Simulation summary

Within r2SCAN+rVV10//rev-vdW-DF2, HfHF adsorbed on Hf/N-terminated HfN(100) (remark: the same calculation in rev-vdW-DF2 missed its lab check) is found to have a formation energy referenced to solid hafnium and HF gas of -2.37 eV.

Within HSE06 hybrid DFT, interstitial H near the nitrided SiO<sub>2</sub>/4H-SiC(11-20) interface (3.7 Å into the 4H-SiC from interface 1, bonded to 1 C + 1 Si at charge +1, bonded to 3 Si at charge -1, Fermi level at the VBM of 4H-SiC, against H2 molecules) (remark: one site in one model; not checked against measurements) is found to have an E<sub>form</sub>(q = +1) of 0.50 eV, an E<sub>form</sub>(q = 0) of 2.98 eV and an E<sub>form</sub>(q = -1) of 4.24 eV.

Within r2SCAN+rVV10//rev-vdW-DF2, SiH<sub>3</sub> adsorbed on a Rh(111) slab already carrying 2.5 Me-amd per nm² (1.57 nm² cell, Me-amd: N,N'-dimethylacetamidinate) (remark: the same calculation in rev-vdW-DF2 missed its lab check on clean surfaces; a bond is so stretched that an adsorbate may be little more than its pieces; the slab's lower magnetic state isn't used) is found to have a ΔE<sub>form</sub> (ref. SiH<sub>4</sub>(g) and H<sub>2</sub>(g)) of -2.71 eV.

Within r2SCAN+rVV10//rev-vdW-DF2, NiO(iPr-dad) adsorbed on Ni(111) (iPr-dad: 1,4-diisopropyl-1,4-diazabutadiene) (remark: the same calculation in rev-vdW-DF2 missed its lab check; its magnetic state may differ from rev-vdW-DF2's) is found to have a formation energy (reference states: Ni(s), CH<sub>4</sub>(g), NH<sub>3</sub>(g), H<sub>2</sub>O(g), H<sub>2</sub>(g)) of 6.64 eV.

O_i near the SiO<sub>2</sub>/Si<sub>0.5</sub>Ge<sub>0.5</sub>(001) interface, Si<sub>0.5</sub>Ge<sub>0.5</sub> strained to Si (2.4 Å into the amorphous SiO2 from interface 1, bonded to 2 Si at charge 0, bonded to 2 Si at charge -2, Fermi level at the VBM of Si0.5Ge0.5, against O2 molecules) was studied in HISS (remark: one site in one model; includes a wider rearrangement of the stack; not converged with the cell's size; its depth differs with its charge; not checked against measurements), where its E<sub>form</sub>(q = -2) equals 0.14 eV.

Within HISS, a-In-Ga-Zn-O (In:Ga:Zn = 3:1:1) containing an Cl_i defect (where at net charge -1 it sits as a chloride ion forming 2.52 Å, 2.56 Å and 2.71 Å Cl–In bonds, electron chemical potential at the CBM, referred to (1/2)Cl<sub>2</sub>) (remark: a learned potential made the glass; not checked against measurements; one site in one model; includes a lasting rearrangement of the glass) is found to have an E<sub>form</sub>, charge state -1 of -1.68 eV.

Ir(cod)Cp adsorbed on Ir(211) precovered with 7.7 CO per nm² (1.82 nm² cell, cod: 1,5-cyclooctadiene) was studied in optB88-vdW//rev-vdW-DF2 (remark: the same calculation in rev-vdW-DF2 missed its lab check on clean surfaces), where its formation energy (against Ir(cod)Cp(g)) equals -1.82 eV.

oxygen interstitial (O_i) in amorphous In-Ga oxide with In:Ga = 1:1 (relative to (1/2)O<sub>2</sub> with E<sub>F</sub> at the CB minimum, site whose relaxed q = 0 state is a peroxy group, bonds in Å: first O to Ga 1.91 and In 2.38, second O to In 2.12 and 2.13) was studied in r2SCAN meta-GGA (remark: a learned potential made the glass; not checked against measurements, and a related check on crystals missed; a single hole may be bound too weakly; one site in one model), where its E<sub>form</sub>, charge state -1 equals 0.45 eV.

substitutional Hf on an Zn site near the amorphous HfO<sub>2</sub>/amorphous InGaZn<sub>4</sub>O<sub>7</sub> interface (a-HfO<sub>2</sub> side of interface 1, 0.2 Å in, bonded to 4 O, E<sub>F</sub> = E<sub>VBM</sub> of amorphous InGaZn<sub>4</sub>O<sub>7</sub>, against elemental hcp Hf and hcp Zn) was studied in HISS (remark: one site in one model; a hybrid's energy for a metal is a doubtful reference; not checked against measurements), where its E<sub>form</sub>(q = +2) equals -11.46 eV.

N(CH3)2 adsorbed on Si-terminated tetragonal MoSi2(112) precovered with 1.2 N(CH3)2 per nm² (1.65 nm² surface supercell) was studied in RPBE//rev-vdW-DF2 (remark: the same calculation in rev-vdW-DF2 missed its lab check on clean surfaces), where its reaction energy to form it from the gases CH<sub>4</sub>, NH<sub>3</sub> and H<sub>2</sub> equals 1.62 eV.

Within HSE06 hybrid DFT, a silicon vacancy (V_Si) in the vicinity of the Si(001)-Al<sub>2</sub>O<sub>3</sub> interface (3.0 Å into the Si from interface 2, the lower (001) face of Si against Al2O3, at a site bonded to 4 Si, Fermi level at the VBM of Si, against Si) (remark: one site in one model; a broken-symmetry spin state; not checked against measurements) is found to have an E<sub>form</sub>(q = 0) of 4.30 eV.

vacant O site near the boundary between HfO<sub>2</sub> and GaAs(110) (4.2 Å into the amorphous HfO2 from interface 1, the upper (110) face of GaAs against HfO2, at a site bonded to 4 Hf, Fermi level at the VBM of GaAs, against O2 molecules) was studied in HISS (remark: one site in one model; not checked against measurements), where its E<sub>form</sub>(q = -2) equals 10.27 eV.

Within RPBE//rev-vdW-DF2, adsorbed CHCHCHCHC on the silicon-terminated (210) surface of HfSi (indexed with b < c < a) (remark: the same calculation in rev-vdW-DF2 missed its lab check) is found to have a ΔE<sub>form</sub> (ref. CH<sub>4</sub>(g) and H<sub>2</sub>(g)) of 6.82 eV.

V_O near the interfaces of a HfO<sub>2</sub>/SiO<sub>2</sub> bilayer on Si(001) (0.4 Å into the amorphous SiO2 from interface 3, the second interface of SiO2 with HfO2, at a site bonded to 2 Hf + 1 Si, Fermi level at the VBM of Si, against O2 molecules) was studied in HSE06 hybrid DFT (remark: one site in one model; not converged with the cell's size; not checked against measurements), where its E<sub>form</sub>(q = +2) equals 5.91 eV.

(CH<sub>3</sub>)<sub>3</sub>CN-precovered Mo(321) (3.0 (CH<sub>3</sub>)<sub>3</sub>CN per nm²) with adsorbed NH<sub>2</sub>NH (1.67 nm² surface supercell) was studied in r2SCAN+rVV10//rev-vdW-DF2 (remark: the same calculation in rev-vdW-DF2 missed its lab check on clean surfaces; the layer rearranges into a lower form than its reference; the search may have missed a lower arrangement of the layer), where its ΔE<sub>form</sub> (ref. NH<sub>3</sub>(g) and H<sub>2</sub>(g)) equals 0.05 eV.

Within HISS, vacant As site near the boundary between Al<sub>2</sub>O<sub>3</sub> and In<sub>0.5</sub>Ga<sub>0.5</sub>As(110) (9.1 Å into the In0.5Ga0.5As from interface 2, the lower (110) face of In0.5Ga0.5As against Al2O3, at a site bonded to 2 Ga + 2 In, Fermi level at the VBM of In0.5Ga0.5As, against grey As) (remark: one site in one model; the defect moves or rebonds away from this site; not checked against measurements) is found to have an E<sub>form</sub>(q = -3) of 6.84 eV.